First-principles data

Compound  Symmetry  System  Functional  Remark  Result
non-crystalline SiO2 with 4.1 surface OH groups per square nanometer  -  inhibitor layer of pivalic acid (bound by tBuCOOH + OH* → C5H9O2* + H2O), simulation cell cross-section 1.45 nm²  HSE06-D3(BJ)//r²SCAN+rVV10  r2SCAN+rVV10 missed its lab check on layers' densities and losses; one patch of a glass that a learned potential made; the slab has a lower form  saturated surface coverage, with filling stopped when sites run out or the energy gain per further molecule is more than 0.7 eV below that of the first 2.8 molecules per nm²
non-crystalline InGaZnO4 formed by cooling at 3 kelvin per picosecond  -  In atom (bonded to 6 O at 2.09 to 2.40 Å), melt-quench model no. 4, without defects  HSE06 on r²SCAN geometries  such values missed their lab check, which had only other elements; a learned potential made the glass  ¹¹⁵In C_Q -251 MHz
a-Si3N4 with 4.3 NH2/nm² and 4.3 NH/nm²  -  reaction N-[C3H7Cl2Si]* + Ru(EtCp)2 → N-Ru(EtCp)* + [C3H7Cl2Si]EtCp (Ru(EtCp)2 = bis(ethylcyclopentadienyl)ruthenium) at a full inhibitor layer of trichloro(propyl)silane (bound by Si(nPr)Cl3 + H* → SiC3H7Cl2* + HCl; 2.6 per nm²), 1.16 nm² surface unit cell, gas-phase pressure of 10 Pa  transition-state theory on r²SCAN+rVV10  not checked against measurements; from a constrained structure, not a true saddle; its edge-sharing tetrahedra may be unusually reactive; one patch of a glass that a learned potential made; the final products' energy is unknown; the slab has a lower form; with estimated vibrations  log10 of the net rate per site in s⁻¹ at 150 °C, ignoring competing reactions -66.2; log10 of the net rate per site in s⁻¹ at 250 °C, ignoring competing reactions -53.8; log10 of the net rate per site in s⁻¹ at 350 °C, ignoring competing reactions -45.4
hexagonal close-packed Ru  -  diffusion of the Ag_Ru-V_Ru complex, path: the lowest for long-range travel  PBEsol  a rival form or path lies close; this method missed its lab check  lowest principal value of the elastic dipole difference, saddle point minus orientation-averaged ground state (positive = expansive) -0.8 eV; intermediate principal value of the saddle-point elastic dipole tensor relative to the orientation-averaged ground state (positive = expansive) 2.0 eV; ΔP_max, largest principal elastic dipole of the transition state after subtracting the orientation-averaged ground-state dipole (positive for dilatation of the crystal) 14.7 eV
ZrHfO4  Pc, monoclinic  V_O–V_O, polar orthorhombic phase, Hf and Zr in alternate (001) planes, charge +1, spin 1/2, on the O site with 1 Hf and 2 Zr at a mean 2.11 Å and the O site with 2 Hf and 2 Zr at a mean 2.19 Å, about C1 symmetry, nucleus: O with 2 Zr at 2.14 to 2.15 Å and 2 Hf at 2.15 to 2.29 Å, 2.14 Å from the atom with the most spin  HSE06  -  isotropic ¹⁷O hyperfine constant A_iso -12.3 MHz; ¹⁷O axial hyperfine parameter b with A∥ = a + 2b -1.95 MHz; ¹⁷O NQCC -1.20 MHz; asymmetry parameter η 0.81; Voronoi spin population of the atom 0.013 electrons; s-orbital spin population in the atom's PAW sphere 0.001 electrons
clean GaN(10-10)  -  reaction Be (adatom) + Ga (top layer) → Be (top layer) + Ga (adatom) (incorporation of an adatom), 1.32 nm² cell  r²SCAN+rVV10  not checked against measurements  energy change on incorporation (negative if favorable) -1.86 eV
gas-phase reaction Ti(NMe2)3(NiPr2) → Ti(NHiPr)(NMe2)3 + propene  -  -  r²SCAN-D4//PBE0-D3(BJ)  not checked against measurements  enthalpy of activation, ΔH‡, at T = 298 K for one step 264.2 kJ mol⁻¹
H-transfer step from adsorbed CH3CH2CH2CH2 to the Rh(211) surface, CH3CH2CH2CH2* → CH3CH2CHCH2* + H*  -  -  r²SCAN+rVV10//rev-vdW-DF2  not checked against measurements; the slab's lower magnetic state isn't used  ΔE_rxn (species adsorbed separately) -0.63 eV
cleavage of iodine from surface-bound CH3I, with CH3 and I both staying adsorbed, on tetragonal MoSi2(112) terminated by silicon  -  -  rev-vdW-DF2  -  transition-state C–I bond length for the bond being broken 2.54 angstrom; abs(ν_imag) at the TS, rigid slab 338 cm-1; net Bader charge of the adsorbate at the transition state -0.11 e; zero-point energy correction to the forward activation energy -0.04 eV
free-standing HfO2 slab (parent phase: monoclinic P21/c, orientation: (011), cation layers: 8)  -  pristine surface, (1×2) cell  r²SCAN+rVV10  the same calculation in HSE06 missed its lab check; the k-mesh can miss a band edge  depth of the bulk valence band maximum below the average of the two surface vacuum levels 6.37 eV
gas-phase reaction Si(CH3)2(N(CH3)2)2 + SiH3OH → Si(CH3)2(OSiH3)(N(CH3)2) + HN(CH3)2  -  second reactant: a molecular model of a lone silanol, in its smallest model; surface modeled: silica  r²SCAN-D4//ωB97X-D3(BJ)  not checked against measurements; part of the path wasn't followed, so the barrier may be higher  activation enthalpy ΔH‡ at 298 K for the singlet pathway from isolated reactants 38.9 kJ mol⁻¹
non-crystalline In–Ga–Zn oxide with [In]:[Ga]:[Zn] = 2:1:1  -  O atom (bonded to 1 In and 2 Ga; 3.72 Å from the defect) at interstitial H (charge -1; as H on metal; nearest metals Zn at 1.7 Å, Zn at 1.8 Å, In at 2.1 Å, In at 3.1 Å and In at 3.3 Å)  HSE06 on r²SCAN geometries  such values missed their lab check; a learned potential made the glass; usually not the lowest form at this charge  ¹⁷O quadrupolar coupling constant C_Q 4.46 MHz
otherwise saturated H/Si(110) surface  -  reaction SiH2CH3* + H* → SiH2* + CH4(g) (elimination from an adsorbed fragment; the group's CH3 leaves with the other site's H) at two bonded surface atoms (Si-SiH2CH3 and Si-H), slab area 1.25 nm² per cell  HSE06-D3(BJ)//r²SCAN+rVV10 with a CCSD(T) cluster correction  not checked against measurements  activation energy 3.11 eV
gallium-doped ZrO2 in the polar Pca2_1 phase, Ga on 6.25% of cation sites with compensating V_O on 1.56% of O sites  -  (111) thin film under +2% biaxial strain, one quasirandom Zr30Ga2O63 supercell  r²SCAN  not checked against measurements; the polar phase is strongly distorted  mean static relative permittivity at constant strain 31.7; out-of-plane static relative permittivity of the film, strain-clamped 34.4; ⟨ε_∞⟩ 4.93; static k value along the long a-axis at fixed strain 21.6; constant-strain static dielectric constant, b-axis component 32.9; clamped static relative permittivity along the polar axis c 40.5
proton dissociation step [In(C2H7NO)(H2O)4]^3+ <=> [In(C2H7NO)(OH)(H2O)3]^2+ + H^+ in water  -  ligand, in any protonation state: ethanolamine  ωB97M-V/SMD//B3LYP-D4 with 12 explicit outer waters  this method missed its lab check; the method's mean absolute error on like measurements is 1.6 log units; a structure keeps a stray imaginary mode; a species may have a lower form  pKa value at 25 °C 2.8; standard Gibbs free energy of reaction at 25 °C 15.8 kJ mol⁻¹
third transition state in the aqueous cleavage of the Si-N bond of SiH2(NH2)-NHSiH3 (a cluster model of hydrogen-rich nitride or polysilazane) by HF  -  3 further explicit waters, etchant at 1 mol/L, associative path; at this point: Si-N breaks  ωB97M-V/SMD//B3LYP-D4  -  Wiberg bond order (WBO) of the silicon–nitrogen bond to the leaving group 0.20; IAO net charge q(Si) of the central atom 1.36 e; IAO partial charge of the leaving nitrogen atom -0.98 e